Calculated properties

formula, space group, system, functional, remark, result
trigonal NiMnFe8, "P3m1, #156", -, PET-OMat-S (machine-learned potential), -, "C44 102.0 GPa; Poisson's ratio from the Hill-averaged bulk and shear moduli 0.207; longitudinal acoustic velocity (polycrystalline average) 6.060 km s⁻¹; speed of sound (shear waves, polycrystal) 3.682 km s⁻¹; Debye temperature from elastic constants 555.8 K"
3R-CuLaO2, -, -1.5% biaxial strain in the (11-20) plane, vdW-DF, doubtful, directional harmonic mean hole mass ⟨1/mh*⟩⁻¹ 2.117 mₑ
rhombohedral SnPd2Lu2Li2Si, "R3m, #160", on the lattice of Li2Lu2Pd2SiGe, HSE06 hybrid DFT, -, computed band gap 0.67 eV
trigonal MoWSTe3, "P3m1, #156", -, PBEsol+DMFT, -, largest screened d-shell local moment in the paramagnetic phase 0.000 Bohr magnetons; largest instantaneous d-shell magnetic moment 1.782 Bohr magnetons; quasiparticle mass enhancement 1.099
monoclinic Zn3Ni3Sc6BC2, "C2/m, #12", -, DFT (PBEsol), -, average volume per atom 15.1 Å³/atom
trigonal In2Ag3, "P-3m1, #164", -, M06-SX, -, computed band gap 0.00 eV
triclinic C9H5N, "P-1, #2", -, rVV10, doubtful, directional harmonic mean hole mass ⟨1/mh*⟩⁻¹ 2.944 mₑ
tetragonal Cu3FeTi4, "P4/mmm, #123", -, DFT (PBEsol), -, average DOS within approximately ±0.2 eV of the Fermi level 1.125 states/eV per atom; electron spin polarization in an energy window around EF 0.35 %; largest atomic spin magnetic moment 0.490 Bohr magnetons
cubic PtN2, "Pa-3, #205", +1.6% biaxial strain in the (001) plane, r2SCAN+D3(BJ)+SOC, -, computed band gap 1.42 eV
tetragonal Ga7Pt2Sc, "I4/mmm, #139", -, SevenNet-0 (machine-learned potential), -, incompressibility 88 GPa
monoclinic Ti3Te4, "C2/m, #12", at 1.5 GPa, r2SCAN meta-GGA, -, distance from titanium to the furthest atom in its first coordination sphere 3.433 Å; ΔV/V0 -2.317 %
trigonal Ti2HfSSe5, "P3m1, #156", -, rev-vdW-DF2, -, E_form -1.25 eV/atom
trigonal SnZrS2Se2, "P3m1, #156", -, GLLB-SC, -, directional harmonic mean hole mass ⟨1/mh*⟩⁻¹ 0.393 mₑ
PtTe, P63/mmc, -, rSCAN, -, E_form -0.18 eV/atom
monoclinic Ir2MnSm2, "C2/m, #12", -, HSE06 hybrid DFT, -, average DOS within approximately ±0.4 eV of the Fermi level 0.653 states/eV per atom; electron spin polarization in an energy window around EF 37.94 %; largest atomic spin magnetic moment 5.212 Bohr magnetons
cubic Y2Si2O7, "Fd-3m, #227", -1% uniaxial strain along [110], DFT (PBEsol), doubtful, directional harmonic mean hole mass ⟨1/mh*⟩⁻¹ 1.459 mₑ
Ge2H8NO2P, P21/c, -, HSE06+D3, -, "computed direct gap Eg,dir 4.512 eV"
CsPtF6, R-3m, -3% uniaxial strain along [1-100], v2-sregTM, -, computed band gap 0.00 eV
WMoRuNi, Pmm2, -0.8% uniaxial strain along [010], PET-OMat-S (machine-learned potential), -, average volume per atom 14.1 Å³/atom
tetragonal Nb5Ta2, "I4/mmm, #139", +1% biaxial strain in the (001) plane, DFT (PBEsol), -, average volume per atom 17.7 Å³/atom
ScYAsSb, R3m, -, optB88-vdW, -, average DOS within approximately ±0.2 eV of the Fermi level 0.164 states/eV per atom; Fermi-surface average of vF 6.564 10⁵ m/s
rhombohedral Ni4LaSb2, "R-3m, #166", -, DFT (PBEsol), -, average volume per atom 17.1 Å³/atom
rhombohedral AlCr2LaO6, "R3, #146", -, WC, not the ground state, net magnetization 0.60 Bohr magnetons per atom
rock salt TaC, "Fm-3m, #225", -0.8% uniaxial strain along [110], r2SCAN meta-GGA, -, average DOS within approximately ±0.2 eV of the Fermi level 0.294 states/eV per atom; Fermi-surface average of vF 10.18 10⁵ m/s; E_strained − E_unstrained 1.225 meV per atom; stress along the uniaxial loading direction (positive for tension) -4.504 GPa
triclinic Al2In2Li4Se3S5, "P1, #1", -, PET-MAD-S 1.6+D3(BJ) (machine-learned potential), -, E_form -1.30 eV/atom
orthorhombic BaSi2, Pnma, +1.5% biaxial strain in the (010) plane, r2SCAN meta-GGA, -, distance from silicon to the furthest atom in its first coordination sphere 2.413 Å; ε⊥ (normal to the (010) plane) -1.007 %
monoclinic Cu5Ni2Ru, "C2/m, #12", -, AM05, doubtful: the smearing may have much effect on the result, average DOS within approximately ±0.2 eV of the Fermi level 1.139 states/eV per atom; electron spin polarization in an energy window around EF -11.66 %; largest atomic spin magnetic moment 0.379 Bohr magnetons
Lu5Cu4Al, P4/mmm, -, DFT (PBEsol), without LO-TO splitting, highest-frequency Γ mode without LO–TO splitting 243 cm⁻¹
hexagonal Ni7Si, "P-6m2, #187", -, r2SCAN meta-GGA, doubtful; without LO-TO splitting, highest-frequency Γ mode without LO–TO splitting 320 cm⁻¹
monoclinic Al2In2BP5, "Cm, #8", +2.4% biaxial strain in the (010) plane, evGW0@r2SCAN, -, "computed direct gap Eg,dir 1.639 eV"
orthorhombic Al2GaInCu4S8, "Amm2, #38", -1% uniaxial strain along [100], PBE0-1/3, -, computed band gap 3.39 eV
triclinic Ti3HfCN2, "P1, #1", "-2.4% uniaxial strain along [100], other dimensions held", r2SCAN+rVV10, -, average DOS within approximately ±0.4 eV of the Fermi level 0.322 states/eV per atom